Simulation summary

1. Sr2PbO4 (space group Pbam): r2SCAN hole mass (along b) 2.3 m_e, hole mass (along a) 3.9 m_e, hole mass (along c) 6.8 m_e
2. rhombohedral Ce4Si3S12 (space group R3c): r2SCAN shifted to the HSE06 gap refractive index at 589 nm (across c) 2.35, refractive index at 589 nm (along c) 2.38
3. tetragonal La2IrZn7 intermetallic (space group P-4m2): r2SCAN states at Fermi level with spin-orbit coupling 0.54 per eV per atom, cohesive energy with spin-orbit coupling 2.81 eV/atom
4. Cs3TiF8 (space group Cmcm): r2SCAN mean Bader charge (Cs) 0.95 e, mean Bader charge (Ti) 2.54 e, mean Bader charge (F) -0.67 e
5. cubic MgTiPtZn intermetallic (space group F-43m): r2SCAN energy above hull 64 meV/atom, cohesive energy 3.98 eV/atom, density 9.12 g/cm³, formation energy with spin-orbit coupling -0.590 eV/atom
6. monoclinic AuInZrTe3 (gold indium zirconium telluride) (space group P21/m): r2SCAN+rVV10 electrons per atom (filled shells, Au 5d) 9.6, band centre from the valence band top (filled shells, Au 5d) -5.05 eV, electrons per atom (filled shells, In 5s) 1.8, band centre from the valence band top (filled shells, In 5s) -4.07 eV, electrons per atom (filled shells, In 5p) 1.2, electrons per atom (filled shells, Zr 4d) 2.9
7. orthorhombic MgAg5Au6 intermetallic (space group Cmmm): r2SCAN field gradient Vzz (Mg) -0.36 ×10²¹ V/m², field gradient's asymmetry (Mg) 0.82, quadrupole coupling size (Mg) 1.74 MHz, highest NQR line (Mg) 0.473 MHz
8. tetragonal La2MgCoSn intermetallic (space group P4/mmm): r2SCAN plasma frequency 3.25 eV, rms Fermi velocity 5.05 ×10⁵ m/s, resistivity times mean free path 25.0 ×10⁻¹⁶ Ω m², lowest plasma frequency 2.57 eV, highest plasma frequency 3.54 eV, resistivity times mean free path along best axis 20.6 ×10⁻¹⁶ Ω m²